First-principles data

A Ga atom (with a share of the trapped electrons; neighbours O at 1.90, 1.90 and 2.05 Å; nearest metal Ga at 2.55 Å; 1.69 Å from the defect) at an O vacancy (charge 0; the missing O was bonded to 3 Ga; nearest metals Ga at 1.5 Å, Ga at 1.7 Å, Ga at 2.9 Å, Ga at 3.0 Å and Zn at 3.5 Å) in amorphous Ga-Zn oxide (Ga:Zn = 5:1) was studied in LAK on r2SCAN geometries (remark: such values missed their lab check; a learned potential made the glass), where its nuclear quadrupole coupling constant C_Q of ⁷¹Ga equals 26.4 MHz and its EFG tensor asymmetry equals 0.88.